interstitial H near the interface of amorphous Al2O3 on SnO(001), 0.0 Å into SnO from interface 1, bonded to 1 O in charge state +1 and to 1 Sn in charge state -1 by HISS (remark: one site in one model; one charge is only metastable; includes a wider rearrangement of the stack; the H stays a proton, with its electrons on the stack's own atoms; its depth differs with its charge; the same calculation in HSE06 missed its lab check) => Fermi level position above the SnO VBM where the stable charge state changes between +1 and 0 2.58 eV